First-principles data

rev-vdW-DF2//r2SCAN+rVV10 run on clean tungsten (110) surface, reaction [C4H10O3P]H* + HfCp(NMe2)3 → [C4H10O3P]Hf(C5H5)(NMe2)2* + HNMe2 (HfCp(NMe2)3 = (cyclopentadienyl)tris(dimethylamido)hafnium) at a full inhibitor layer of butylphosphonic acid (bound by BuPO3H2 → PC4H10O3* + ½ H2; 5.4 per nm²), less one molecule per cell,, lateral cell area: 1.48 nm² (remark: not checked against measurements; a product has no bond to the surface, and might desorb; the reference layer relaxed to a lower form; the separated products may be too high) finished: net reaction energy with reactants and products at infinite separation = 0.57 eV